Q: What does r2SCAN+rVV10 give for Lu-doped m-ZrO2 (P21/c), 6.25 cat% Lu, with 1.56% compensating O vacancies (Zr30Lu2O63 SQS supercell, one configuration, matched to the polar phase's (001) plane at -2% biaxial strain, own lowest-energy orientation) (remark: not checked against measurements)?
A: The ⟨ε^S⟩, static relative permittivity is 18.4, the strain-clamped static relative permittivity normal to the film, longest cell axis out of plane and unique twofold axis in plane is 15.9, the orientationally averaged ε∞ is 4.85, the smallest principal component of the clamped static dielectric tensor is 15.6, the intermediate principal clamped static permittivity ε^S is 19.3 and the highest principal static relative permittivity at constant strain is 20.3.